At the r2SCAN level, orthorhombic Y₂TaReB₈(140) (Pmc2₁) shows an electron work function of 4.0 eV.
According to r2SCAN, monoclinic BiAuO₂ (P2₁/m) has a mass per unit volume of 10.36 g/cm^3 and a cohesion energy of 3.63 eV per atom.
According to r2SCAN+rVV10, the (110) surface of Sn4Ge4SeS7 (P21) has a surface energy γ of 0.4 J/m^2.
According to B3LYP, of the electrons alone, at long wavelengths, rhombohedral SrGe₃Se₄ (R3m) has a linear birefringence of 0.033 and a refractive index of 2.546.
At the r2SCAN level, Ta4CN3 (P-6m2) shows a mass per unit volume of 14.78 g/cm^3, an energy above the convex hull of competing phases of 102 meV per atom, a cohesion energy of 7.81 eV per atom and a DOS at EF of 0.44 per eV per atom.
According to r2SCAN, tetragonal SrIr₂Sb₂(103) (P4/nmm) has an electron work function of 3.9 eV.
At the r2SCAN+rVV10 with independent particles and HSE06's gap, at long wavelengths level, RbErMgBr6 (P312) (gap: HSE06, wavelength: 589, thickness: 500) shows a long-wavelength refractive index (IPA) of 1.71 and a static birefringence Δn (IPA) of 0.009.
According to r2SCAN, hexagonal ScNb₃O₆ (P6₃22) has a mass per unit volume of 5.87 g/cm^3, an energy above the convex hull of competing phases of -43 meV per atom and a cohesion energy of 6.96 eV per atom.